HSE06 at r²SCAN's lattice predicts that lithium in an interstitial position paired with an iron atom occupying a gallium lattice site in gallium nitride (charge 0, Cs symmetry, local vibrational mode: the 3rd highest of 6, in a phonon gap) (remark: its lab check passed, but had no case like this) has an ω_harm of 499 cm^-1.

rev-vdW-DF2 predicts that the band of the bend of OH bonded to Si (the 2nd highest in wavenumber of 3 such; one mode per cell) at the reacting site after the step O-H* + O-MoOCl3* → (O)2MoOCl2* + HCl (earlier: MoOCl4 binds at O-H and loses Cl as HCl) on a-SiO2 surface at a coverage of 4.1 OH/nm² (1.5 nm² per periodic cell) (remark: such values missed their lab check in r2SCAN+rVV10; one small patch, and a learned potential made the glass; the product may have lower forms) has a harmonic vibrational wavenumber ν̃ of 908 cm^-1.

PBEsol at r²SCAN's lattice predicts that B on Mg's site next to Ti on Mg's site in MgO (Fm-3m) (charge +1, C1 symmetry, local vibrational mode: the 3rd highest of 4, mostly of atoms other than the defect's B) (remark: its lab check passed, but had no case like this) has an ω_harm of 801 cm^-1.

r²SCAN+rVV10 gives the band of the Si-N stretch of NH2 bonded to Si (3 modes per cell) at the reacting site before the step N-H* + Hf(OMe)4 → N-Hf(OMe)3* + MeOH on (0001) surface of β-Si3N4 bearing 6.0 NH2 and 6.0 NH per square nanometer (1.5 nm² per periodic cell) (remark: such values missed their lab check in r2SCAN+rVV10) an intensity-weighted ⟨ν̃_harm⟩ of 835 cm^-1 and a harmonic frequency with H replaced by D of 792 cm^-1.

DFT-r2SCAN predicts that a zinc vacancy defect paired with an aluminum atom occupying a zinc lattice site in zinc selenide (charge -1, Cs symmetry, local vibrational mode: the 2nd highest of 3, mainly a stretch of Se-Al) has an ω_harm of 336 cm^-1 and a harmonic mode frequency ω (64-site supercell, Brillouin zone sampled at one point) of 340 cm^-1.

DFT-r2SCAN gives a hafnium atom occupying an aluminum lattice site paired with a boron atom occupying an aluminum lattice site in aluminum nitride (charge +1, C1 symmetry, local vibrational mode: the 2nd highest of 2, mostly of atoms other than the defect's B, in a phonon gap) (remark: its lab check passed, but had no case like this) an ω_harm of 595 cm^-1.

rev-vdW-DF2 predicts that the band of the Si-O stretch of O bonded to Ga and Si (one mode per cell) at the reacting site after the step O-SiH2(NEt2)* + H2O → O-SiH2(OH)* + HNEt2 (earlier: SiH2(NEt2)2 binds at O-H and loses NEt2 as HNEt2) on amorphous InGaZnO4 with 6.9 OH per nm² (1.2 nm² cell) (remark: such values missed their lab check in r2SCAN+rVV10; one small patch, and a learned potential made the glass; the product may have lower forms) has a harmonic vibrational wavenumber ν̃ of 962 cm^-1.

DFT-PBEsol gives the band of the umbrella of CH3 bonded to C (2 modes per cell) at the reacting site after the step ZnEt2 → ZnEt* + Et* on bare Rh(111) (1.0 nm² cell) (remark: such values missed their lab check in r2SCAN+rVV10; the product may have lower forms) an intensity-weighted ⟨ν̃_harm⟩ of 1335 cm^-1.